Computed values

| compound | case | functional | remark | result |
|---|---|---|---|---|
| H loss from cyclo[CH(CH2CH3)CH2CH2CH2CH2]* to the surface, giving cyclo[C(CH2CH3)CH2CH2CH2CH2]* + H*, on Ru(0001) | - | RPBE//rev-vdW-DF2 | the reactant is unbound in this method, so this means little | transition-state energy relative to the adsorbed reactant 1.33 eV |
| surface reaction CH2CCHCCH2_ads → CH2CCHCCH_ads + H_ads on NiAl(110), Al/Ni termination | - | RPBE//rev-vdW-DF2 | - | transition-state energy relative to the adsorbed reactant 1.19 eV |
| the reaction COH* → OH* + C* on Mo(111) | - | rev-vdW-DF2 | this method missed its lab check | transition-state energy relative to the adsorbed reactant 0.34 eV |
| CH3 loss from Al(CH3)3* to give Al(CH3)2* and CH3* on Rh(111) with a pre-existing adlayer of 7.0 CH3 per nm² | in-plane cell area 1.01 nm² | optB88-vdW//rev-vdW-DF2 | the same calculation in rev-vdW-DF2 missed its lab check on clean surfaces' barriers; the saddle has no imaginary mode on a rigid slab; the saddle is mainly another motion than the bond's breaking | transition-state energy relative to the adsorbed reactant 0.81 eV; transition-state energy relative to the gas-phase reactant -0.01 eV |
| reaction Si2* → 2 Si* on Si-terminated C54-TiSi2(111) | - | r²SCAN+rVV10//rev-vdW-DF2 | the same calculation in rev-vdW-DF2 missed its lab check; the saddle has no imaginary mode on a rigid slab; the surface itself rearranges | transition-state energy relative to the adsorbed reactant 0.63 eV |
| loss of a C atom from CCHCHCCCHC* to the Ir(211) surface, leaving CHCHCCCHC* + C* | - | r²SCAN+rVV10//rev-vdW-DF2 | the same calculation in rev-vdW-DF2 missed its lab check | transition-state energy relative to the adsorbed reactant 1.14 eV |
| SiFI(ads) → SiF(ads) + I(ads) on Si-terminated tetragonal MoSi2(112) | - | rev-vdW-DF2 | this method missed its lab check | transition-state energy relative to the adsorbed reactant 0.06 eV |
| CH3C(CH2)NH2* → CH3C(CH)NH2* + H* on the Si-terminated CoSi2(111) surface | - | optB88-vdW//rev-vdW-DF2 | the same calculation in rev-vdW-DF2 missed its lab check | transition-state energy relative to the adsorbed reactant 0.75 eV; transition-state energy relative to the gas-phase reactant -0.41 eV |
| reaction Mo((CH3)3CNH)((CH3)3CN)(NH)* → Mo((CH3)3CN)2(NH)* + H* on Mo/N-terminated β-Mo2N(001) | - | r²SCAN+rVV10//rev-vdW-DF2 | the same calculation in rev-vdW-DF2 missed its lab check | transition-state energy relative to the adsorbed reactant 1.00 eV |
| reaction Ru(dmbd)(CO)2* → Ru(CO)2* + dmbd* on Ru/Si-terminated CsCl-type RuSi(110) | dmbd: 2,3-dimethylbutadiene | RPBE//rev-vdW-DF2 | the saddle has no imaginary mode on a rigid slab | transition-state energy relative to the adsorbed reactant 1.39 eV |
| reaction Hacac* → acac* + H* on Al-terminated θ-CuAl2(001) | Hacac: acetylacetone (enol), acac: acetylacetonate | RPBE//rev-vdW-DF2 | - | transition-state energy relative to the adsorbed reactant 0.40 eV; transition-state energy relative to the gas-phase reactant -0.36 eV |
| the reaction IrH(PF3)* → IrH* + PF3* on Al/Ir-terminated IrAl(110) | - | rev-vdW-DF2 | this method missed its lab check; only an estimate, as no saddle converged | transition-state energy relative to the adsorbed reactant 1.05 eV |
| CH3CH2C* → CH3CHC* + H* on the Al-terminated Al3Ti(110) surface | - | optB88-vdW//rev-vdW-DF2 | the same calculation in rev-vdW-DF2 missed its lab check | transition-state energy relative to the adsorbed reactant 0.62 eV |
| reaction Ti(NH3)Cp2* → TiCp2* + NH3* on N/Ti-terminated TiN(100) | - | optB88-vdW//rev-vdW-DF2 | the same calculation in rev-vdW-DF2 missed its lab check; the barrier may be far too high, as the path may not begin at the reactant's lowest pose | transition-state energy relative to the adsorbed reactant 0.82 eV |
| the reaction SiHCH3* → CH3* + SiH* on Cu(111) | - | RPBE//rev-vdW-DF2 | - | transition-state energy relative to the adsorbed reactant 1.35 eV |